DFT results

According to PBEsol, C atoms randomly occupying interstitial sites in cubic AlCo (Pm-3m) (2.8 per 100 lattice sites, begun with parallel moments) has a typical C–C nearest-neighbor distance of 4.41 Å, a typical distance d(C–Al) to the closest Al atom of 2.07 Å, a typical distance d(C–Co) to the closest Co atom of 1.70 Å, a typical Al–Al nearest-neighbor distance of 2.79 Å, a typical distance d(Al–Co) to the closest Co atom of 2.42 Å and a typical Co–Co nearest-neighbor distance of 2.81 Å.